Computed values

Crystal, Space group, Case, Functional, Computed Eg^dir [eV], lab value
Pb4SnS5(100) slab, I4/mmm, t_film = 8.5 Å, r²SCAN, 1.451, -
BiSbTe3, R3m, -, RPBE+D3, 0.169, -
Al2GaB3N3P3, P31m, "(10-10) surface, 14.3 Å film", PW91, 1.351, -
α-quartz GeO2(0001) slab, -, t_film = 7.6 Å, HSE06, 4.466, "bulk GeO2 (hexagonal, quartz type, P3121): band gap = 6.6 eV"